| formula | method | remark | result |
|---|---|---|---|
| cubic Gd2Ti2O7(110)/cubic PbS(110) | r2SCAN+rVV10 with HSE06 band edges | 4f levels left out | valence-band edge of Gd2Ti2O7 above that of PbS -3.88 eV |
| orthorhombic PbZrO3(100)/tetragonal Cu2S(101) | r2SCAN+rVV10 with HSE06 band edges | - | valence-band edge of PbZrO3 above that of Cu2S -1.36 eV; conduction-band edge of PbZrO3 above that of Cu2S 0.85 eV |